Sr₂TiMoO₆ (space group P2₁/c, No. 14) by r²SCAN+U -> mean spins with what they induce (Mo) 2 μB